{"compound": "Y2InBN4", "space_group": "Cm", "method": "PBE", "remark": "doubtful: the gap is so narrow that the bands may be inverted", "CBM effective mass [m_0]": 0.38}
{"compound": "Bi2 Cd1 Se4", "system": "2D slab", "method": "HSE06+D3(BJ)", "E_vac − E_CBM [eV]": 4.72}
{"compound": "Ag1 In1", "space_group": "P4/mmm", "system": "+1% (110) biaxial strain", "method": "SevenNet-l3i5 (machine-learned potential)", "remark": "doubtful: it relaxed to a cell whose proportions differ from the given one's by over 8%", "strain energy Es [meV atom⁻¹]": 0.463, "average in-plane stress (tensile positive) [GPa]": 0.350}
{"compound": "hP12-tungsten diboride", "space_group": "P63/mmc", "system": "pressurized to 8 GPa", "method": "rev-vdW-DF2", "DOS near EF (about ±0.4 eV) [states/eV per atom]": 0.269}